Computed values

With SOGGA, we obtain for a Bi-for-Se substitution (Bi<sub>Se</sub>) in F2 Mn2 O1 Se2 Sr2 (I4/mmm) (1 of 8 replaced) (remark: doubtful) a net spin moment of the cell of 0.079 μB and a largest spin moment on one atom of 4.104 μB.

With rev-vdW-DF2, we obtain for Re substituting for Mn in YMnCo4 (F-43m) (1 in 4) (remark: doubtful) a net spin moment of the cell of 33.58 μB.

Calculations on a Rb-for-Sr substitution (Rb<sub>Sr</sub>) in SrAl<sub>4</sub>O<sub>7</sub> (strontium dialuminate) (C2/c) (1 of 4 replaced) with WC yield a net spin moment of the cell of 1 μB and a largest spin moment on one atom of 0.492 μB.

With PBEsol, we obtain for a Ta-for-Zr substitution (Ta<sub>Zr</sub>) in ZrW<sub>2</sub>O<sub>8</sub> (zirconium tungstate) (Pmn2<sub>1</sub>) (1 of 4 replaced) (remark: doubtful: the moment doesn't fit the electron count, so bands are partly filled on this k-mesh) a net spin moment of the cell of 0.749 μB and a largest spin moment on one atom of 0.140 μB.

With r2SCAN, we obtain for a Mg-for-vanadium substitution (Mg<sub>V</sub>) in Ca<sub>3</sub>V<sub>2</sub>O<sub>8</sub> (calcium orthovanadate) (C2/m) (1 of 8 replaced) a net spin moment of the cell of 3 μB and a largest spin moment on one atom of 0.777 μB.

Calculations on a Cd-for-Bi substitution (Cd<sub>Bi</sub>) (next to 3 Bi) in sulphotsumoite (Bi<sub>3</sub>Te<sub>2</sub>S) (1 of 18 replaced) with rVV10 (remark: doubtful: the moment doesn't fit the electron count, so bands are partly filled on this k-mesh) yield a net spin moment of the cell of 0.636 μB and a largest spin moment on one atom of 0.061 μB.

Calculations on Hf substituting for Mg in geikielite (MgTiO3) (R-3) (1 in 8) with HLE16 yield a net spin moment of the cell of 2 μB and a largest spin moment on one atom of 0.366 μB.

Calculations on a N-for-O substitution (N<sub>O</sub>) (site 1 of 7) in Al2 Ge1 O9 Ti2 (C2/m) (1 of 18 replaced) with r2SCAN yield a net spin moment of the cell of 1 μB and a largest spin moment on one atom of 0.617 μB.

Calculations on a neutral S-on-Ag antisite defect (S<sub>Ag</sub>) in Ag1 K1 Mg1 S2 (P2/c) (simulation box of 40 atoms) with PBEsol yield a net spin moment of the cell of 1 μB and a largest spin moment on one atom of 0.255 μB.

Calculations on a Ga-for-Sn substitution (Ga<sub>Sn</sub>) (next to 3 S and 3 Te) in ordered Pb<sub>2</sub>SnS<sub>1.5</sub>Te<sub>1.5</sub> (P3m1) (1 of 6 replaced) with r2SCAN+rVV10 (remark: doubtful: the moment doesn't fit the electron count, so bands are partly filled on this k-mesh) yield a net spin moment of the cell of 0.555 μB and a largest spin moment on one atom of 0.057 μB.

With MS0, we obtain for an Ag-for-Bi substitution (Ag<sub>Bi</sub>) in Bi2 O9 Si3 (P6<sub>3</sub>/m) (1 of 4 replaced) a net spin moment of the cell of 2 μB and a largest spin moment on one atom of 0.688 μB.

With PBEsol, we obtain for the neutral F vacancy (V<sub>F</sub>) in Ba1 F6 Ga1 Na1 (P312) (simulation box of 27 atoms) a net spin moment of the cell of 1 μB and a largest spin moment on one atom of 0.146 μB.

Calculations on Pb substituting for Al in KAg2AlF6 (R-3) (1 in 4) with PBEsol yield a net spin moment of the cell of 1 μB and a largest spin moment on one atom of 0.142 μB.

With WC, we obtain for a neutral F interstitial in SrPtWO6 (P312) (27-atom cell) a net spin moment of the cell of 1 μB and a largest spin moment on one atom of 0.333 μB.

Calculations on a P-for-O substitution (P<sub>O</sub>) (4-fold site) in LiScSi<sub>2</sub>O<sub>6</sub> clinopyroxene (C2/c) (1 of 24 replaced) with LMBJ yield a net spin moment of the cell of 1 μB and a largest spin moment on one atom of 0.411 μB.

Calculations on Ni substituting for Ga in GaS (R-3m) (1 in 14) with TM yield a net spin moment of the cell of 1 μB and a largest spin moment on one atom of 0.712 μB.